Relaxed structures from a DFT study of a Ga vacancy near the interface of Al2O3 on Ga-terminated GaAs(001)

They can include metastable forms and reference structures, such as a clean host or a free molecule. Learned potentials proposed many of the starting structures, and made any amorphous part.

A periodic cell (Al56As48Ga55H2O95, charge +3), relaxed in r2SCAN:
256
Lattice="11.3358 0 0 0 11.3358 0 -0.0466 0.1965 31.2178" pbc="T T T"
Ga 8.665 8.707 0.169
Ga 2.577 8.832 0.237
Ga 8.161 2.741 0.261
O 1.711 4.074 0.299
Ga 5.798 5.503 0.331
Ga 0.136 11.254 0.33
Ga 5.269 0.482 0.494
Ga 2.868 2.9 1.001
As 9.82 4.294 1.407
As 1.266 7.154 1.496
As 7.067 7.271 1.505
As 4.117 10.054 1.72
As 9.907 10.059 1.769
As 6.967 1.474 1.906
As 1.348 1.322 1.954
As 4.379 4.436 1.986
Ga 8.467 5.762 2.927
Ga 11.232 2.977 3
Ga 2.699 5.842 3.042
Ga 5.625 8.607 3.022
Ga 11.312 8.535 3.071
Ga 8.459 0.053 3.207
Ga 2.82 11.338 3.318
Ga 5.709 2.97 3.376
As 9.865 1.566 4.518
As 1.343 4.348 4.461
As 9.866 7.122 4.47
As 4.174 7.225 4.471
As 7.022 9.958 4.545
As 7.156 4.461 4.61
As 1.359 9.929 4.616
As 4.221 1.481 4.669
Ga 11.277 0.103 5.924
Ga 5.576 5.841 5.949
Ga 11.29 5.751 5.919
Ga 8.464 8.554 5.945
Ga 2.756 2.956 5.956
Ga 8.488 2.953 5.988
Ga 2.828 8.554 6.028
Ga 5.672 11.36 6.054
As 1.366 1.495 7.347
As 4.192 4.377 7.34
As 9.878 10.016 7.33
As 7.083 1.516 7.377
As 9.905 4.349 7.372
As 1.373 7.132 7.368
As 7.018 7.216 7.389
As 4.256 9.928 7.457
Ga 5.619 2.945 8.734
Ga 11.314 8.612 8.742
Ga 2.806 0.059 8.798
Ga 11.29 2.905 8.797
Ga 2.841 5.804 8.838
Ga 8.442 5.774 8.789
Ga 8.46 11.385 8.811
As 6.952 9.875 9.932
As 4.317 7.357 9.971
As 1.391 4.322 10.142
As 4.241 1.506 10.158
As 9.887 1.48 10.205
As 7.034 4.337 10.192
As 9.883 7.194 10.155
As 1.383 9.996 10.223
Ga -0.018 5.759 11.522
Ga 5.586 5.881 11.484
Ga 8.438 8.687 11.482
Ga 5.722 11.363 11.462
Ga 2.776 2.901 11.556
Ga 8.429 2.869 11.616
Ga 2.862 8.53 11.58
Ga -0.017 0.095 11.652
As 9.93 4.308 12.903
As 4.206 4.364 12.872
As 7.053 7.252 12.923
As 4.299 10.046 12.943
As 7.028 1.423 13.039
As 1.358 7.127 12.992
As 9.901 9.97 13.019
As 1.425 1.512 13.052
Ga 8.518 5.781 14.207
Ga 5.51 2.93 14.341
Ga 2.964 0.138 14.427
Ga -0.005 2.992 14.428
Ga 2.753 5.671 14.387
Ga -0.022 8.548 14.477
Ga 5.696 8.722 14.451
Ga 8.479 11.319 14.479
As 7.04 4.409 15.499
As 4.3 7.087 15.575
As 1.67 9.875 15.749
As 9.946 1.475 15.768
As 9.826 7.05 15.823
As 4.146 1.663 15.955
As 1.386 4.332 15.961
As 7.122 9.978 16.074
Ga 8.28 2.888 16.881
Ga 0.293 0.158 16.977
Ga 5.683 5.786 17.047
Ga 5.839 0.428 17.21
Ga 0.151 5.985 17.333
Ga 8.177 8.025 17.357
Ga 2.397 2.721 17.625
O 7.038 1.789 17.841
H 4.992 4.717 17.922
O 6.64 7.143 17.948
O 0.852 7.712 17.929
Ga 2.49 8.736 17.898
O 1.323 1.217 18.184
O 8.723 3.726 18.424
O 11.206 10.391 18.418
O 4.23 8.403 18.507
O 4.773 11.305 18.658
Al 11.017 8.701 18.845
O 11.258 5.093 18.921
O 9.365 7.997 18.873
O 2.846 3.891 18.992
O 2.353 10.027 19.303
Al 7.54 2.438 19.483
Al 5.774 7.608 19.547
Al 1.1 11.307 19.61
Al 10.026 3.886 19.678
Al 4.157 9.78 19.738
O 6.374 3.777 20.043
Al 5.195 0.84 20.107
Al 4.36 4.057 20.111
O 4.856 6.007 20.148
Al 1.366 4.772 20.153
O 6.112 9.366 20.19
O 6.908 0.796 20.282
O 9.134 2.317 20.279
O 0.345 3.177 20.345
O 1.861 6.64 20.296
O 7.273 6.902 20.421
Al 8.818 7.676 20.612
O 11.278 8.612 20.603
O 4.325 2.252 20.723
O 9.026 4.923 20.848
Al 7.214 5.181 20.811
O 10.869 11.281 20.759
O 1.837 0.891 21.029
Al 3.453 6.683 21.041
O 4.008 8.403 21.064
O 8.7 9.362 21.112
Al 7.3 10.507 21.142
O 4.302 11.02 21.162
Al 9.718 1.141 21.348
O 3.028 4.664 21.284
Al 0.538 7.088 21.427
O 0.278 5.303 21.648
Al 10.355 9.816 21.613
Al 0.884 2.228 21.69
Al 3.379 1.168 21.836
O 9.846 7.134 22.061
O 8.54 0.244 22.198
Al 4.973 9.273 22.321
Al 9.962 5.26 22.404
O 6.715 5.19 22.517
O 10.744 1.855 22.616
O 2.142 2.745 22.845
O 6.438 10.314 22.78
O 3.52 6.589 22.902
Al 2.931 4.473 23.048
O 1.011 7.682 23.036
O 6.016 7.868 23.037
O 6.638 2.098 23.254
O 8.989 3.848 23.303
Al 5.356 6.181 23.339
O 10.723 9.698 23.337
O 3.963 0.819 23.466
Al 7.199 3.782 23.508
O 4.584 4.39 23.618
O 3.652 9.396 23.582
Al 7.636 0.34 23.738
Al 2.593 7.905 23.833
Al 10.61 7.612 23.851
Al 9.816 2.458 24.008
O 10.608 5.815 24.036
Al 7.137 8.826 24.096
O 1.462 0.686 24.301
Al 5.31 1.599 24.282
O 8.22 10.178 24.543
Al 0.347 10.667 24.493
Al 3.035 10.893 24.482
Al 1.51 2.569 24.641
O 1.992 4.448 24.581
O 8.745 7.801 24.69
O 8.732 1.388 24.832
O 11.129 3.082 24.972
O 1.728 9.68 25.042
O 5.262 6.283 25.09
O 6.4 0.48 25.206
O 6.778 4.202 25.155
Al 4.966 4.449 25.409
Al 10.85 4.802 25.417
O 4.643 2.641 25.508
O 2.292 7.177 25.5
Al 9.444 9.386 25.52
O 10.982 8.164 25.593
O 6.088 8.946 25.617
O 10.571 10.78 25.842
Al 2.221 5.454 26.047
O 3.962 11.385 25.951
O 9.367 5.128 26.346
Al 1.297 8.457 26.267
Al 7.769 1.155 26.42
O 2.007 2.304 26.398
Al 5.826 7.329 26.355
Al 5.629 10.513 26.377
Al 8.942 7.087 26.521
Al 3.684 1.726 26.615
Al 7.575 4.567 26.704
O 3.732 4.853 26.673
O 0.6 5.231 26.766
O 7.314 6.496 26.82
O 7.915 2.785 27.046
O 8.842 8.904 27.111
O 4.59 7.219 27.605
Al 10.522 11.091 27.57
O 6.657 11.495 27.62
O 9.052 0.682 27.822
Al 0.851 2.297 27.8
O 6.046 4.519 27.822
O 2.073 9.008 27.783
O 4.82 9.828 27.861
O 0.687 0.551 28.044
O 10.666 3.159 28.01
O 9.926 6.91 28.02
Al 10.394 5.168 28.117
O 4.339 1.678 28.229
Al 4.505 5.522 28.283
Al 9.004 2.658 28.44
Al 3.736 8.53 28.409
O 10.993 9.696 28.521
O 8.638 4.506 28.79
Al 9.642 8.545 28.769
Al 4.834 11.314 28.773
Al 1.414 10.354 28.924
O 1.843 2.825 29.16
O 3.065 5.337 29.193
Al 7.688 11.457 29.219
Al 6.96 4.865 29.302
O 3.022 11.284 29.316
Al 3.134 1.713 29.548
O 0.104 5.346 29.606
O 5.704 6.052 29.749
O 8.419 9.844 29.734
Al 1.711 4.559 29.831
O 8.284 1.847 29.898
O 3.52 8.461 30.095
O 6.006 11.458 30.099
H 10.776 0.99 30.445
O 9.785 7.731 30.493
O 1.166 10.141 30.721
O 6.904 4.227 30.947
O 3.933 1.972 31.08
Ga 10.855 6.272 31.137

A periodic cell (Al56As48Ga55H2O95, charge +1), relaxed in r2SCAN:
256
Lattice="11.3358 0 0 0 11.3358 0 -0.0466 0.1965 31.2178" pbc="T T T"
Ga 8.645 8.684 0.161
Ga 2.553 8.801 0.233
Ga 8.143 2.724 0.263
O 1.708 4.063 0.274
Ga 5.773 5.477 0.325
Ga 0.118 11.236 0.319
Ga 5.248 0.448 0.495
Ga 2.843 2.876 0.993
As 9.796 4.273 1.394
As 1.229 7.135 1.484
As 7.042 7.241 1.494
As 4.075 10.031 1.716
As 9.877 10.041 1.749
As 1.317 1.308 1.935
As 6.948 1.439 1.885
As 4.354 4.409 1.969
Ga 8.433 5.716 2.921
Ga 11.201 2.947 2.995
Ga 2.657 5.803 3.019
Ga 5.58 8.572 2.997
Ga 11.26 8.511 3.066
Ga 8.438 0.031 3.201
Ga 5.681 2.929 3.348
Ga 2.759 11.315 3.312
As 4.12 7.186 4.449
As 9.832 1.546 4.532
As 1.304 4.322 4.464
As 9.807 7.101 4.473
As 6.978 9.932 4.519
As 4.187 1.458 4.644
As 7.114 4.402 4.594
As 1.29 9.899 4.613
Ga 11.242 0.091 5.944
Ga 2.709 2.905 5.943
Ga 5.51 5.742 5.877
Ga 11.233 5.717 5.91
Ga 8.383 8.519 5.92
Ga 8.469 2.936 6.005
Ga 2.729 8.494 5.97
Ga 5.622 11.347 5.996
As 4.167 4.302 7.336
As 1.349 1.462 7.392
As 7.003 1.484 7.397
As 9.851 4.357 7.418
As 1.292 7.123 7.374
As 6.917 7.124 7.358
As 4.158 9.915 7.382
As 9.819 9.946 7.352
Ga 8.621 0.233 8.69
Ga 2.749 5.717 8.727
Ga 2.808 0.069 8.847
Ga 5.573 2.905 8.816
Ga 11.289 2.927 8.794
Ga 8.416 5.782 8.839
Ga 11.251 8.574 8.821
As 5.691 8.67 8.894
As 4.16 7.166 10.144
As 4.354 1.349 10.249
As 1.376 4.335 10.182
As 7.011 4.326 10.222
As 9.691 7.338 10.239
As 1.357 9.996 10.234
As 9.891 1.511 10.273
Ga 11.251 5.838 11.538
Ga 6.039 11.133 11.543
Ga 2.825 2.861 11.564
Ga 5.64 5.819 11.615
Ga 8.159 8.994 11.553
Ga 11.312 0.081 11.698
Ga 8.398 2.886 11.671
Ga 2.811 8.624 11.679
As 9.913 4.344 12.912
As 4.16 4.364 12.921
As 1.408 1.546 13.046
As 1.349 7.143 13.021
As 6.986 7.337 13.002
As 4.343 10.041 12.998
As 7.025 1.44 13.111
As 9.86 10 13.059
Ga 8.51 5.824 14.201
Ga 2.941 0.179 14.405
Ga 5.506 2.964 14.379
Ga 11.299 3.008 14.436
Ga 2.785 5.706 14.437
Ga -0.012 8.604 14.484
Ga 8.483 11.359 14.541
Ga 5.534 8.6 14.611
As 7.017 4.478 15.525
As 1.623 9.982 15.745
As 9.912 1.533 15.823
As 9.848 7.07 15.808
As 1.375 4.33 15.949
As 4.001 7.183 15.904
As 4.149 1.664 15.967
As 7.097 9.967 16.081
Ga 8.238 2.939 16.877
Ga 0.268 0.208 16.959
Ga 5.639 5.817 17.03
Ga 5.837 0.414 17.221
Ga 0.173 5.993 17.317
Ga 8.213 8.04 17.341
Ga 2.401 2.733 17.599
Ga 2.653 8.595 17.693
O 7.01 1.81 17.858
O 6.677 7.159 17.937
O 0.906 7.698 17.888
H 5.076 4.731 18.011
O 1.324 1.245 18.179
O 8.701 3.739 18.445
O 11.192 10.42 18.403
O 4.328 8.405 18.627
O 4.794 11.258 18.677
Al 11.108 8.717 18.805
O 11.261 5.099 18.913
O 9.432 8.018 18.852
O 2.846 3.9 18.985
O 2.335 9.987 19.205
Al 7.548 2.447 19.485
Al 5.825 7.622 19.528
Al 1.132 11.298 19.551
Al 10.034 3.889 19.666
Al 4.044 9.76 19.78
Al 5.211 0.807 20.105
O 6.391 3.786 20.075
Al 4.392 4.058 20.082
Al 1.39 4.764 20.122
O 4.916 6.062 20.201
O 6.926 0.771 20.298
O 9.145 2.311 20.276
O 0.351 3.179 20.332
O 1.883 6.613 20.273
O 7.345 6.915 20.393
O 6.078 9.319 20.414
Al 8.884 7.697 20.577
O -0.015 8.61 20.581
O 4.353 2.245 20.696
Al 7.241 5.203 20.804
O 10.899 11.288 20.757
O 9.053 4.915 20.858
O 1.861 0.889 20.996
Al 3.468 6.706 21.031
O 8.739 9.376 21.107
O 3.844 8.454 21.151
Al 7.333 10.511 21.19
O 4.288 11.027 21.176
Al 9.739 1.136 21.337
O 3.076 4.661 21.264
Al 0.576 7.083 21.405
Al 10.407 9.813 21.588
Al 0.901 2.218 21.658
O 0.316 5.299 21.65
Al 3.389 1.193 21.825
O 9.892 7.141 22.045
O 8.567 0.257 22.217
Al 5.019 9.284 22.249
Al 9.997 5.264 22.392
O 6.756 5.211 22.52
O 10.768 1.857 22.606
O 2.167 2.742 22.812
O 6.471 10.336 22.832
O 3.544 6.559 22.904
Al 2.972 4.485 23.023
O 1.051 7.688 23.017
O 6.036 7.876 23.028
O 6.671 2.109 23.259
O 9.019 3.856 23.311
Al 5.387 6.189 23.32
O 10.751 9.697 23.322
O 3.984 0.849 23.463
Al 7.228 3.796 23.502
O 4.622 4.373 23.609
O 3.721 9.407 23.603
Al 7.658 0.348 23.749
Al 10.649 7.622 23.825
Al 2.647 7.918 23.793
Al 9.84 2.456 23.996
O 10.634 5.826 24.028
Al 7.138 8.856 24.085
O 1.486 0.693 24.281
Al 5.334 1.619 24.275
Al 0.374 10.673 24.476
Al 3.074 10.895 24.462
Al 1.536 2.572 24.612
O 2.026 4.441 24.556
O 8.243 10.189 24.563
O 8.765 7.806 24.683
O 8.758 1.395 24.84
O 11.155 3.083 24.959
O 1.756 9.693 25.023
O 5.286 6.284 25.076
O 6.418 0.496 25.213
O 6.804 4.208 25.152
Al 4.991 4.454 25.398
Al 10.862 4.801 25.4
O 4.672 2.647 25.518
O 2.322 7.181 25.47
Al 9.472 9.382 25.507
O 11.012 8.17 25.573
O 6.107 8.952 25.62
O 10.6 10.777 25.83
O 3.979 11.391 25.947
Al 2.238 5.459 26.014
Al 1.328 8.461 26.232
O 9.382 5.122 26.336
Al 5.841 7.33 26.342
Al 7.783 1.152 26.418
O 2.023 2.304 26.38
Al 5.638 10.518 26.37
Al 8.954 7.091 26.501
Al 3.699 1.73 26.607
Al 7.59 4.566 26.704
O 3.746 4.861 26.653
O 0.619 5.23 26.742
O 7.329 6.499 26.817
O 7.918 2.781 27.047
O 8.865 8.906 27.101
O 4.603 7.221 27.593
Al 10.53 11.083 27.558
O 6.662 11.493 27.622
O 9.061 0.675 27.811
Al 0.858 2.293 27.776
O 6.05 4.521 27.808
O 2.078 9.006 27.762
O 4.824 9.825 27.853
O 0.693 0.548 28.028
O 10.67 3.155 27.995
O 9.939 6.909 27.999
Al 10.4 5.166 28.1
O 4.342 1.676 28.226
Al 4.507 5.523 28.266
Al 9.009 2.652 28.436
Al 3.738 8.528 28.397
O 10.996 9.695 28.52
O 8.636 4.506 28.775
Al 9.648 8.539 28.762
Al 4.834 11.31 28.765
Al 1.416 10.346 28.916
O 1.846 2.821 29.138
O 3.061 5.337 29.165
Al 7.685 11.447 29.218
Al 6.956 4.857 29.295
O 3.02 11.275 29.297
Al 3.128 1.703 29.538
O 0.102 5.338 29.59
O 5.696 6.039 29.74
O 8.411 9.831 29.721
Al 1.711 4.555 29.812
O 8.28 1.837 29.887
O 3.501 8.452 30.079
O 6 11.439 30.096
H 10.757 0.953 30.419
O 9.767 7.711 30.477
O 1.162 10.13 30.709
O 6.884 4.203 30.929
O 3.92 1.947 31.073
Ga 10.838 6.245 31.134

A periodic cell (Al56As48Ga55H2O95, charge -1, net moment 2 μB), relaxed in r2SCAN:
256
Lattice="11.3358 0 0 0 11.3358 0 -0.0466 0.1965 31.2178" pbc="T T T"
Ga 8.67 8.693 0.181
Ga 8.165 2.738 0.285
O 1.743 4.081 0.252
Ga 5.797 5.495 0.349
Ga 2.574 8.821 0.253
Ga 0.134 11.254 0.338
Ga 5.267 0.469 0.511
Ga 2.865 2.903 1.005
As 9.816 4.288 1.405
As 1.265 7.148 1.494
As 7.064 7.262 1.504
As 4.106 10.05 1.723
As 9.899 10.055 1.761
As 1.344 1.328 1.939
As 6.964 1.457 1.9
As 4.372 4.433 1.987
Ga 11.222 2.959 3.023
Ga 8.46 5.739 2.951
Ga 5.612 8.6 3.042
Ga 2.702 5.844 3.076
Ga 11.303 8.53 3.085
Ga 8.446 0.034 3.229
Ga 2.793 11.339 3.329
Ga 5.7 2.957 3.379
As 9.847 1.557 4.529
As 1.331 4.343 4.472
As 9.851 7.121 4.472
As 4.166 7.226 4.498
As 7.135 4.44 4.607
As 1.339 9.916 4.62
As 7.003 9.948 4.564
As 4.21 1.482 4.662
Ga 11.257 0.086 5.945
Ga 11.275 5.75 5.936
Ga 2.748 2.947 5.973
Ga 8.468 2.941 6.008
Ga 5.6 5.829 5.969
Ga 8.43 8.517 5.972
Ga 2.813 8.579 6.05
Ga 5.622 11.363 6.067
As 9.84 10.006 7.343
As 1.345 1.491 7.367
As 7.055 1.506 7.394
As 4.178 4.377 7.353
As 9.879 4.351 7.392
As 1.358 7.138 7.381
As 6.967 7.229 7.443
As 4.249 9.924 7.494
Ga 2.786 0.057 8.804
Ga 5.593 2.934 8.762
Ga 11.266 2.906 8.812
Ga 8.408 5.768 8.794
Ga 11.274 8.598 8.764
Ga 8.413 11.364 8.842
Ga 2.826 5.81 8.853
As 4.303 7.348 10.011
As 6.894 9.862 9.967
As 4.203 1.495 10.188
As 9.851 1.477 10.207
As 1.367 4.333 10.152
As 7 4.34 10.214
As 9.836 7.193 10.182
As 1.354 9.993 10.23
Ga 11.293 5.768 11.539
Ga 5.546 5.867 11.519
Ga 8.36 8.665 11.516
Ga 5.691 11.342 11.498
Ga 11.279 0.089 11.647
Ga 2.755 2.915 11.564
Ga 8.395 2.864 11.617
Ga 2.832 8.53 11.59
As 9.886 4.317 12.911
As 4.151 4.369 12.916
As 1.377 1.53 13.041
As 1.338 7.132 13.021
As 6.976 7.261 12.995
As 4.257 10.027 12.993
As 9.849 9.968 13.017
As 6.98 1.433 13.06
Ga 8.47 5.775 14.208
Ga 2.895 0.15 14.399
Ga 5.487 2.946 14.35
Ga 11.268 2.981 14.421
Ga 2.767 5.697 14.416
Ga 5.545 8.608 14.547
Ga 11.3 8.59 14.454
Ga 8.425 11.314 14.467
As 6.988 4.437 15.549
As 9.864 1.487 15.786
As 9.828 7.047 15.799
As 1.579 9.97 15.753
As 1.351 4.314 15.94
As 4.01 7.177 15.87
As 4.118 1.65 15.96
As 7.077 9.954 16.066
Ga 8.214 2.892 16.87
Ga 0.223 0.192 16.954
Ga 5.625 5.809 17.026
Ga 5.804 0.396 17.198
Ga 0.152 5.977 17.3
Ga 8.207 8.028 17.322
Ga 2.378 2.724 17.578
Ga 2.661 8.553 17.625
O 6.981 1.784 17.879
O 6.671 7.15 17.943
O 0.908 7.672 17.891
H 5.04 4.752 18.044
O 1.283 1.243 18.178
O 8.699 3.692 18.444
O 11.161 10.413 18.417
O 4.312 8.39 18.64
O 4.785 11.22 18.675
Al 11.116 8.704 18.794
O 11.248 5.088 18.916
O 9.434 8.01 18.851
O 2.818 3.884 18.992
O 2.304 9.986 19.213
Al 7.544 2.439 19.484
Al 5.825 7.622 19.522
Al 1.116 11.299 19.538
Al 10.024 3.878 19.664
Al 3.996 9.748 19.77
Al 5.214 0.781 20.087
O 6.389 3.781 20.08
Al 4.387 4.045 20.06
Al 1.383 4.751 20.104
O 4.931 6.068 20.218
O 6.923 0.752 20.311
O 9.128 2.312 20.307
O 0.336 3.171 20.342
O 1.885 6.596 20.274
O 7.349 6.916 20.396
O 6.078 9.302 20.443
Al 8.889 7.694 20.567
O -0.015 8.598 20.58
O 4.356 2.226 20.675
Al 7.232 5.205 20.801
O 10.899 11.289 20.768
O 9.047 4.914 20.856
O 1.858 0.889 20.998
Al 3.471 6.698 21.027
O 8.744 9.372 21.112
O 3.82 8.451 21.16
Al 7.336 10.503 21.198
O 4.285 11.012 21.175
Al 9.739 1.132 21.35
O 3.094 4.655 21.264
Al 0.581 7.075 21.401
Al 10.415 9.805 21.58
Al 0.901 2.215 21.663
O 0.317 5.293 21.652
Al 3.397 1.18 21.807
O 9.891 7.139 22.047
O 8.568 0.251 22.227
Al 5.021 9.284 22.227
Al 9.997 5.264 22.386
O 6.762 5.214 22.523
O 10.771 1.85 22.619
O 2.161 2.753 22.817
O 6.472 10.334 22.841
O 3.545 6.553 22.906
Al 2.979 4.488 23.022
O 1.054 7.686 23.014
O 6.034 7.878 23.029
O 6.675 2.116 23.262
O 9.023 3.858 23.313
Al 5.39 6.191 23.317
O 10.755 9.697 23.318
O 3.987 0.856 23.453
Al 7.233 3.802 23.506
O 4.629 4.373 23.614
O 3.726 9.411 23.599
Al 7.659 0.352 23.754
Al 10.65 7.622 23.821
Al 2.652 7.921 23.785
Al 9.844 2.46 24.001
O 10.636 5.827 24.026
Al 7.132 8.869 24.081
O 1.49 0.696 24.28
Al 5.335 1.624 24.273
Al 0.378 10.676 24.47
Al 3.079 10.899 24.455
Al 1.541 2.581 24.61
O 2.033 4.449 24.558
O 8.245 10.194 24.57
O 8.77 7.812 24.682
O 8.763 1.398 24.841
O 11.159 3.09 24.961
O 1.759 9.697 25.015
O 5.296 6.289 25.073
O 6.419 0.503 25.211
O 6.816 4.215 25.157
Al 5.004 4.458 25.402
Al 10.868 4.809 25.402
O 4.678 2.65 25.519
O 2.328 7.188 25.467
Al 9.477 9.385 25.506
O 11.018 8.173 25.568
O 6.108 8.961 25.621
O 10.607 10.78 25.826
O 3.983 11.397 25.939
Al 2.246 5.466 26.019
Al 1.333 8.467 26.228
O 9.388 5.132 26.333
Al 5.85 7.338 26.338
Al 7.794 1.151 26.422
O 2.028 2.31 26.375
Al 5.646 10.529 26.377
Al 8.959 7.099 26.504
Al 3.703 1.732 26.608
O 3.758 4.869 26.646
Al 7.601 4.57 26.718
O 0.625 5.239 26.739
O 7.334 6.507 26.817
O 7.922 2.783 27.044
O 8.872 8.912 27.1
O 4.615 7.236 27.589
Al 10.541 11.089 27.556
O 6.687 11.49 27.614
O 9.08 0.689 27.803
Al 0.863 2.301 27.775
O 6.05 4.528 27.803
O 2.085 9.018 27.754
O 4.824 9.841 27.853
O 0.702 0.556 28.022
O 10.673 3.163 27.992
O 9.943 6.918 27.998
Al 10.399 5.176 28.107
O 4.349 1.678 28.224
Al 4.508 5.54 28.268
Al 9.013 2.652 28.436
Al 3.741 8.537 28.394
O 11.007 9.699 28.512
O 8.625 4.515 28.749
Al 9.653 8.549 28.775
Al 4.824 11.312 28.787
Al 1.422 10.35 28.929
O 1.862 2.842 29.12
O 3.022 5.393 29.107
Al 7.691 11.453 29.229
Al 6.947 4.853 29.301
O 3.017 11.295 29.298
Al 3.135 1.722 29.546
O 0.097 5.344 29.59
O 5.675 6.023 29.745
O 8.426 9.84 29.719
Al 1.713 4.579 29.798
O 8.284 1.845 29.883
O 3.504 8.489 30.071
O 6.008 11.449 30.093
H 10.785 0.958 30.414
O 9.786 7.723 30.475
O 1.171 10.139 30.712
O 6.904 4.214 30.933
O 3.943 1.972 31.065
Ga 10.86 6.257 31.159
